## ScMn₆Al₂Ge₄ (P6̄m2), FM
LDA results
remark: doubtful: it includes the strain energy of another functional's geometry
heat of formation: -0.30 eV per atom

## body-centered tetragonal indium metal, uniaxially strained by +3% along [001]
SCAN results
remark: doubtful: the k-mesh, or the interpolation on it, may be too coarse
strain energy: 1.294 meV atom⁻¹
uniaxial normal stress (compression negative): -0.123 GPa

## Rh₃MnAs₄ (Pm)
LDA results
net magnetization: 0.14 Bohr magnetons per atom

## BaSrSb2O6 (Cm), on the lattice of BaSrBi2O6
r2SCAN results
mean NN distance: 2.179 angstrom
⟨dNN⟩ (Sb site, 6-fold coordination): 2.197 angstrom